DFT results

| compound | space group | functional | formation energy per atom [eV/atom] |
|---|---|---|---|
| LaMg6Zn2 | P4/mmm | r2SCAN | -0.16 |
| SmCo9Si2 | I41/amd | r2SCAN | -0.21 |
| AlCo<sub>2</sub>Ta<sub>2</sub> | No. 127 | r2SCAN | -0.24 |
| Mg<sub>2</sub>ScZr | No. 99 | r2SCAN | -0.06 |
| C<sub>8</sub>H<sub>10</sub>N<sub>4</sub>O<sub>4</sub> | No. 2 | r2SCAN+rVV10 | -0.34 |
| Na3PbF6 | R3 | r2SCAN | -2.66 |
| AuBr<sub>2</sub>ClCs<sub>4</sub> | No. 10 | r2SCAN+rVV10 | -1.63 |
| NbV2Ga | P4/mmm | r2SCAN | -0.26 |